We ran MACE-MPA-0 (machine-learned potential) on Cu₃O₄Sn (space group Pmm2) and found that its energy per atom referenced to the I4̄2m atomic arrangement is 33.14 meV per atom. When Pd₂S₃Se (space group P2₁) (under biaxial strain of -0.8% in the (001) plane) is calculated with r2SCAN+rVV10, the computed lowest direct bandgap is 0.968 eV. We ran DFT-r2SCAN on O₇Si₂Ti₂ (space group C2/m) (ε_[010] = +0.75%, uniaxial) (remark: doubtful: it relaxed to a cell whose proportions differ from the given one's by over 8%) and found that its largest local magnetic moment (spin contribution) is 0.904 Bohr magnetons, its energy difference ΔE with respect to the unstrained lattice is 0.199 meV per atom and its tension-positive uniaxial stress is 0.926 GPa. We ran PET-OMat-S (machine-learned potential) on Ga2BP2As (space group I-4m2) (on the lattice of Al2BP2As) and found that its Voigt–Reuss–Hill shear modulus is 53.77 GPa, its isotropic Young's modulus in the Voigt–Reuss–Hill (VRH) scheme is 134.1 GPa, its C11 is 167.6 GPa, its C12 is 34.71 GPa, its C13 is 58.65 GPa and its C33 is 155.9 GPa.